Computed values

Q: What does ωB97M-V without VV10//ωB97X-D3(BJ) give for gaseous InEtCl (name: chloro(ethyl)indium)?
A: The permanent dipole moment is 3.57 D.

Task: estimate the transition-state theory with Eckart tunneling on ωB97M-V//ωB97X-D3(BJ) result for the gas-phase reaction HF + Si(CH3)(OSiH3)3 → CH4 + SiF(OSiH3)3 (second reactant: a molecular model of a methyl; surface modeled: a low-k organosilicate) (remark: not checked against measurements).
Answer: log10 of the fraction of collisions leading to reaction at 100 °C (high-pressure limit) -24.0, log10 of the fraction of collisions leading to reaction at 200 °C (high-pressure limit) -19.9, log10 of the fraction of collisions leading to reaction at 300 °C (high-pressure limit) -17.2 and log10 of the fraction of collisions leading to reaction at 400 °C (high-pressure limit) -15.3